XeF2 adsorbed on fluorinated bixbyite In2O3(111), with 3.4 bridging F per nm², coverage 0.56 per nm², intact
functional: r2SCAN+rVV10
remark: at best metastable, as a reacted form is lower in r2SCAN+rVV10
surface preparation energy (distortion to the adsorption geometry): 0.07 eV
ΔE_def of the adsorbate: 0.07 eV
adsorbate-slab interaction energy, excluding deformation energies: -1.01 eV
adsorption energy contribution from nonlocal vdW correlation: -0.22 eV
change in zero-point energy upon adsorption: 0.02 eV
highest harmonic vibrational frequency of the adsorbate: 555 cm⁻¹

acetylacetone in its enol form on bare Ru(10-10), not dissociated, surface concentration 1.09E14 cm-2
functional: r2SCAN+rVV10
surface preparation energy (distortion to the adsorption geometry): 0.41 eV
ΔE_def of the adsorbate: 2.21 eV
adsorbate-slab interaction energy, excluding deformation energies: -5.16 eV
adsorption energy contribution from nonlocal vdW correlation: -0.78 eV

aniline adsorbed on hydroxylated α-Al2O3(1-102), with 4.1 terminal OH and 4.1 bridging OH per nm², not dissociated, surface concentration 0.82E14 cm-2
functional: r2SCAN+rVV10
surface preparation energy (distortion to the adsorption geometry): 0.59 eV
ΔE_def of the adsorbate: 0.06 eV
adsorbate-slab interaction energy, excluding deformation energies: -2.71 eV
adsorption energy contribution from nonlocal vdW correlation: -0.43 eV

HNMe2 adsorbed on fluorinated bixbyite Y2O3(111), with 9.3 F per nm², not dissociated, surface concentration 0.52E14 cm-2
functional: r2SCAN+rVV10
remark: one of several forms of this termination
surface preparation energy (distortion to the adsorption geometry): 0.12 eV
ΔE_def of the adsorbate: 0.02 eV
adsorbate-slab interaction energy, excluding deformation energies: -1.31 eV
adsorption energy contribution from nonlocal vdW correlation: -0.24 eV

hexafluorobutadiene adsorbed on GaN(0001), with NH2 on three in four of the top Ga atoms and NH3 on the rest, not dissociated, surface concentration 0.95E14 cm-2
functional: r2SCAN+rVV10
remark: the slab has an unscreened polarization field; at best metastable, as a reacted form is lower in r2SCAN+rVV10
surface preparation energy (distortion to the adsorption geometry): 0.01 eV
ΔE_def of the adsorbate: 0.06 eV
adsorbate-slab interaction energy, excluding deformation energies: -0.59 eV
adsorption energy contribution from nonlocal vdW correlation: -0.35 eV

SiH3(NMe2) adsorbed on α-cristobalite SiO2(101) with 4.9 NH2 per nm², not dissociated, surface concentration 0.61E14 cm-2
functional: r2SCAN+rVV10
remark: the surface is metastable, as it has a lower form
surface preparation energy (distortion to the adsorption geometry): 0.05 eV
ΔE_def of the adsorbate: 0.02 eV
adsorbate-slab interaction energy, excluding deformation energies: -0.58 eV
adsorption energy contribution from nonlocal vdW correlation: -0.27 eV